Task: estimate the r2SCAN result for the (110) surface of Al2Si2O7 (C2/m).
Answer: E_surf 0.75 J/m^2